First-principles data

[DD-r2SCAN] diamond cubic Si, nearest-neighbor Sn_Si–C_i pair, in its lowest form at each charge: relaxation volume (charge state +1, electron reservoir at the VBM) = 20.5 Å^3, relaxation volume (charge state +1, electron reservoir at the CBM) = 17.7 Å^3, (dE_f/dε_∥)_min over orientations, (001) biaxial strain, tension positive, q = +1, EF = E_VBM = -239 meV/%, biaxial strain coefficient of the defect formation energy ((001) plane, tensile positive), highest value over all orientations, charge state +1, Fermi energy at the valence-band edge = -2 meV/%, lowest slope of formation energy vs. tensile strain among defect orientations, uniaxial stress along [110], charge +1, Fermi level at the valence band maximum = -148 meV/%, maximum strain derivative of the defect formation energy over orientations, uniaxial tension along [110], charge state +1, Fermi level at the VBM = 61 meV/%
[HSE06] N5Ta3 (No. 63), Fe_Ta, on the 4c site with 6 N neighbours at a mean 2.08 Å (remark: this charge state isn't settled): nearest-neighbor Fe-N distance (charge state -3) = 2.05 Å, Fe off-site displacement, q = -3 = 0.07 Å
[r2SCAN + transition-state theory with r2SCAN vibrations] Ni vacancy on Ni-terminated δ-Ni2Si(100), ideal cut, lowest-energy termination (remark: this method missed its lab check on pure metals' adatoms; a lower path may exist): log10 of the single-defect diffusivity transverse to [010] in cm² s⁻¹ at 300 °C = -17.6, log10(δD_s / cm³ s⁻¹) at 100 °C across [010], stoichiometric crystal = -38.0, log10(δD_s / cm³ s⁻¹) at 300 °C across [010], stoichiometric crystal = -27.7, log10(δD_s / cm³ s⁻¹) at 400 °C across [010], stoichiometric crystal = -24.8
[r2SCAN+rVV10] fluorinated (111) surface of cubic bixbyite In2O3, 3.4 F atoms/nm², top In atom (originally bonded to 3 O and 3 F) carrying 2 hfac (the surface has 2 F fewer), 1.78 nm² cell (remark: a state may be metastable): QTAIM charge of the In atom = 1.99 e, combined Bader charge of the ligands = -1.60 e, displacement of the In atom away from the surface = 0.13 Å, length of the shortest bond between In and a surface atom = 2.08 Å, CN of In to the surface (remaining bonds, excluding ligands) = 4
[r2SCAN + SOC] CaIr2B2 (Fddd), r2SCAN structure, axes a < b < c: Sharvin conductance per unit area through the (111) plane = 0.176 ×10¹⁵ S/m²
[r2SCAN+rVV10] a free-standing (001) film of 3 cation layers cut from polar orthorhombic (Pca21) HfO2, polar axis c, bare (remark: not checked against measurements): ΔE_bulk of the parent phase relative to the m-phase (P21/c) = 44.8 meV per cation
[LAK on r2SCAN geometries] InGaZnO4 quenched into the amorphous state at 270 K ps⁻¹, O atom (bonded to 2 In and 1 Ga; 3.62 Å from the defect) at an O vacancy holding one H (charge -1; as H on metal; the missing O was bonded to 2 In and 2 Ga; nearest metals Ga at 1.8 Å, Ga at 2.3 Å, In at 2.5 Å, Zn at 3.4 Å and In at 3.5 Å) (remark: such values missed their lab check; a learned potential made the glass; the structure isn't a minimum in HSE06; it may ionize in a larger cell; metals trap two of the electrons, and in HSE06 such forms are almost never as stable as charge +1; includes a lasting rearrangement of the glass): C_Q(¹⁷O) = 4.51 MHz
[RPBE ΔSCF on r2SCAN+rVV10 geometries] bare C54-TiSi2(001), C atom (in C8H24N4Ta; bonded to 3 H and N, and to Ti of the surface) of reacted Ta(NMe2)5 (split into C8H24N4Ta (on Si and Ti) and C2H6N (on Ti)), coverage 0.64 per nm² (remark: its lab check passed, but had no case like this; the thin slab distorts; the surface is metastable, as it has a lower form; other products may be lower): C 1s core-level binding energy (CLBE, Fermi-level reference, aligned to one measured peak) = 285.88 eV
[scalar-relativistic r2SCAN] neutral Ge atom interacting with a neutral Xe atom in vacuum, lowest electronic state found, relative to the separate atoms (remark: not checked against measurements): interaction energy at a separation of 2.2 Å = 1.935 eV, interaction energy at a separation of 2.4 Å = 0.695 eV, interaction energy at a separation of 2.6 Å = 0.136 eV, interaction energy at a separation of 2.8 Å = -0.088 eV, interaction energy at a separation of 3 Å = -0.155 eV
[HISS] wurtzite GaN (No. 186), V_Ga, net spin 0 μB at charge +1 and 1 μB at charge 0, in a metastable form at charge 0 (remark: the spin is unsure; may be a broken-symmetry spin state): ΔQ in the one-dimensional configuration coordinate diagram (+1/0) = 1.94 amu^½ Å, largest atom displacement on changing charge state, +1/0 = 0.17 Å
[PBEsol ΔSCF on r2SCAN+rVV10 geometries] amorphous SiO2 with 4.1 OH per nm², C atom (in C4H10OSi; bonded to 3 H and C) of the adsorbed product of the step O-H* + O-Si(nPr)(OMe)2* → (O)2Si(nPr)(OMe)* + MeOH (earlier: Si(nPr)(OMe)3 binds at O-H and loses OMe as MeOH), coverage 0.69 per nm² (remark: not checked against measurements; one small patch, and a learned potential made the glass; the surface is metastable, as it has a lower form; the product may have lower forms): core-level C 1s binding-energy shift (relative to C bonded to 3 H and C in gaseous Si(nPr)(OMe)3) = 0.19 eV
[HSE06 + Boltzmann transport with a constant mean free path] Ni3Ta (No. 59), r2SCAN structure, axes a < c < b (remark: the same calculation in r2SCAN missed its lab check; so anisotropic that a polycrystal's value can lie far from the mean): Hall carrier density at 295 K from the absolute value of the average Hall coefficient = 8.25 ×10²² cm⁻³, Hall mobility at 295 K normalized to a 1 nm mean free path = 0.553 cm² V⁻¹ s⁻¹
[PBE0-D3(BJ)//ωB97X-D3(BJ)] gaseous Mo(CO)(PF3), name: carbonyl(trifluorophosphine)molybdenum (remark: not checked against measurements; a ground state's spin is unsure): IP_vert = 7.58 eV, ionization energy (adiabatic) = 6.94 eV, EA (vertical) = 1.16 eV, adiabatic electron affinity = 1.51 eV
[r2SCAN-D4//ωB97X-D3(BJ)] reaction SiH3SiH(g) + e⁻ → Si(SiH3)⁺(g) + H⁻(g) + e⁻ (remark: not checked against measurements): 0 K thermochemical threshold energy = 10.27 eV
[transition-state theory on HSE06-D3(BJ)//r2SCAN+rVV10] AlN(0001) with 0.75 ML NH2 + 0.25 ML NH3 on the surface Al atoms, reaction N-H* + butanal → N-(butanal·H)*, 1.00 nm² cell, gas at 10 Pa (remark: r2SCAN+rVV10 missed its lab check on sticking probabilities; a lower, reacted state exists; the polar slab has an unscreened field; the product can fall back, so it assumes a further step that takes 1 s): lg(r_net / s⁻¹) per site, competing pathways excluded, T = 150 °C = -15.8, lg(r_net / s⁻¹) per site, competing pathways excluded, T = 250 °C = -15.7, lg(r_net / s⁻¹) per site, competing pathways excluded, T = 350 °C = -15.6, lg(r_net / s⁻¹) per site, competing pathways excluded, T = 450 °C = -15.5
[PBE0-D3(BJ)//ωB97X-D3(BJ)] the gas-phase dissociative electron attachment e⁻ + IrCp(C2H4)(CO) → IrCp(CO)⁻ + C2H4 (remark: not checked against measurements): 0 K thermochemical threshold energy = 1.15 eV
[r2SCAN] amorphous Ga2O3, O atom (bonded to 3 Ga; 3.31 Å from the defect) at an O vacancy holding one H (charge +1; as H on metal; the missing O was bonded to 3 Ga; nearest metals Ga at 1.8 Å, Ga at 1.9 Å, Ga at 2.4 Å, Ga at 3.3 Å and Ga at 3.6 Å) (remark: such values missed their lab check; a learned potential made the glass): C_Q(¹⁷O) = 5.71 MHz, asymmetry parameter η of the electric field gradient tensor = 0.81
[rev-vdW-DF2] substitutional defect C_Te in an unsupported GaTe sheet one monolayer thick (remark: a lower bound, as the guest's own compounds aren't counted; not checked against measurements): ΔHf of the neutral defect, Ga-rich, C referenced to graphite = 3.16 eV, ΔHf of the neutral defect, Te-rich, C referenced to graphite = 3.74 eV
[rev-vdW-DF2] Cl on S's site in free-standing monolayer GaS (remark: such values missed their lab check): (+1/0) charge transition level above the VBM = 1.68 eV, (+1/0) charge transition level below the CBM = 0.75 eV, (+1/0) charge transition level relative to the vacuum level = -4.77 eV, (0/−1) charge transition level above the VBM = 1.74 eV, (0/−1) charge transition level below the CBM = 0.69 eV, (0/-1) charge transition level relative to the vacuum level = -4.70 eV
[r2SCAN-D4//ωB97X-D3(BJ)] gaseous Zr(NH2)2(NMe2)2, name: diamidobis(dimethylamido)zirconium (remark: not checked against measurements; more diffuse functions might bind the anion more; the ion is at best metastable): adiabatic electron affinity = -0.39 eV, vertical detachment energy of the anion = 0.28 eV
[r2SCAN on r2SCAN+rVV10 geometries] WS2 (2H polytype, P63/mmc) containing 7.7×10²⁰ V atoms per cm³ on 4.17% of its W lattice sites, bulk layered crystal, periodic array of neutral dopants, at the undoped r2SCAN+rVV10 lattice, no spin-orbit coupling (remark: not checked against measurements): computed band gap Eg of the undoped host = 1.149 eV
[LC-ωPBE-D3(BJ)/SMD//B3LYP-D4] aqueous reaction of HF with SiF3-OB(OH)2 (a model cluster for borosilicate glass) that breaks the Si–O bond, 3 further explicit waters, etchant at 1 mol/L, associative path (remark: this method missed its lab check; in ωB97M-V/SMD it lies below a neighboring minimum, so is no barrier from that side): Gibbs free energy of TS3 (H transfer) relative to the separated reactants at 25 °C = 1.1 kJ/mol
[PBE0-D3(BJ)//ωB97X-D3(BJ)] gaseous TaCl4(OSiH3), name: tetrachloro(siloxo)tantalum (remark: not checked against measurements): IP_vert = 10.50 eV, ionization energy (adiabatic) = 9.67 eV, EA (vertical) = 1.91 eV, adiabatic electron affinity = 2.20 eV, vertical detachment energy of the anion = 2.60 eV
[r2SCAN+rVV10//rev-vdW-DF2] AlFI(ads) → AlF(ads) + I(ads) on Al-terminated γ-TiAl(110) (remark: the same calculation in rev-vdW-DF2 missed its lab check; the slab's lower magnetic state isn't used): activation energy from the adsorbed reactant = 0.33 eV
[HSE06 on r2SCAN geometries] amorphous indium-gallium oxide (1:1 In:Ga), O atom (bonded to 3 Ga; 2.07 Å from the defect) at an O vacancy (charge +2; the missing O was bonded to 1 In and 2 Ga; nearest metals Ga at 1.8 Å, In at 2.3 Å, Ga at 2.7 Å, Ga at 2.8 Å and In at 3.2 Å) (remark: such values missed their lab check; a learned potential made the glass; includes a lasting rearrangement of the glass): C_Q(¹⁷O) = 5.33 MHz
[optB88-vdW//rev-vdW-DF2] WOCl4* + SiI3* → WOCl3* + SiClI3* step on the (112) surface of tetragonal WSi2 with Si termination (remark: the same calculation in rev-vdW-DF2 missed its lab check; close to its periodic image, so may depend on the cell's size; the barrier may be far too high, as the path may not begin at the reactant's lowest pose; only an estimate, as no saddle converged; further bonds break past the saddle): activation energy relative to the separately adsorbed reactants = 0.97 eV
[r2SCAN+rVV10] perovskite phase of CaTiO3, (001) film clamped to the lattice of LaNiO3, space group P21/m, pseudocubic axes a ≤ b (remark: this method missed its lab check; r2SCAN+rVV10 missed a lab check of how strain shifts anatase's soft mode): soft-mode wavenumber along a = 74 cm-1, soft-mode frequency (E ∥ b) = 84 cm-1, soft-mode frequency (E ∥ c) = 64 cm-1, soft-mode dielectric strength normalised to the sum over all polar phonons (E ∥ a) = 0.67, ratio of the soft-mode dielectric strength to the ionic permittivity along b = 0.88, relative contribution of the soft mode to the lattice dielectric constant along c = 0.94
[r2SCAN+rVV10//rev-vdW-DF2] Co(NO)_ads → Co_ads + NO_ads on cobalt (0001) (remark: this method puts whole depositions too far uphill; a ligand is bound by another atom than usual): ΔEr (each adsorbed species calculated separately) = -0.04 eV
[r2SCAN+rVV10] HCOOH adsorbed on Si0.5Ge0.5(100)-(2×1), with one Cl on each dimer atom, coverage 0.82 per nm², intact (remark: one random arrangement of the alloy): surface distortion energy = 0.21 eV, deformation energy of the adsorbate = 0.04 eV, interaction energy (E_int) of the distorted fragments, adsorbate and surface = -0.71 eV, ΔEc,nl on adsorption (nonlocal dispersion term) = -0.23 eV, adsorption-induced change in zero-point energy = 0.04 eV, maximum adsorbate vibrational wavenumber (harmonic approximation) = 3422 cm-1
[rev-vdW-DF2] BH2 adsorbed on Mo(110) precovered with 10.7 F per nm², 1.12 nm² cell (remark: the layer rearranges into a higher form than its reference, and a lower one may exist; the layer has a lower arrangement that the search missed): shortest adsorbate-to-substrate B–Mo bond distance = 2.14 Å, shortest adsorbate-to-substrate H–Mo bond distance = 2.03 Å, longest B–H bond in the adsorbed species = 1.26 Å
[RPBE] Ir (Fm-3m), under a constant hydrostatic pressure of 4 GPa, in tension along [111], other stresses relaxed, stress and strain counted from the hydrostatic state: true stress σ at a tensile strain of 1% = 6.01 GPa, true stress σ at a tensile strain of 2.5% = 14.2 GPa, true stress σ at a tensile strain of 5% = 25.7 GPa, true stress σ at a tensile strain of 7.5% = 34.8 GPa
[ωB97X-D3(BJ)] gaseous SiF3(SMe)⁻, doublet, in loosely held pieces, anion of: trifluoro(methanethiolato)silane: ZPE = 1.137 eV